DFT results

| Crystal | Space group | System | Theory | Remark | Result |
|---|---|---|---|---|---|
| LiCu2Al | No. 225 | - | PBEsol | - | volume 12.3 Å³/atom |
| 2H-SnS2 | P-3m1 | -0.5% biaxial strain in the (0001) plane | PBE+D3(BJ) | - | electron effective mass 0.38 m_e |
| ceria (CeO2) | Fm-3m | -0.75% biaxial strain in the (001) plane | r2SCAN | doubtful | hole mass (harmonic mean over directions) 1.387 m_e |
| GaAlSb2 | P-4m2 | - | r2SCAN | - | volume 29.2 Å³/atom |